SnSr₂Se₄ in Ama2, Bi-on-Se substitution (4-fold site), on 1 of 16 sublattice sites by HSE06 (remark: doubtful: it includes the strain energy of another functional's geometry) => substitution energy E_sub 2.80 eV
Sc₄Y₄As₄BiSb₃ in R3m by PBEsol => volume per atom 24.2 Å^3/atom
Sr2Ag6In in P-3m1 by PBEsol+SOC => density of states within about 0.4 eV of the Fermi energy 0.425 states/eV per atom
palladium selenite in C2/m, 2D form, layer count 1 by r2SCAN+rVV10 => electron affinity 4.38 eV